Within rev-vdW-DF2, Ru(Me-amd)2(CO) adsorbed on Ru(0001) (Me-amd: N,N'-dimethylacetamidinate) is found to have a d(Ru–C) in the adsorbate of 1.86 Å and a d(C–O) in the adsorbate of 1.17 Å.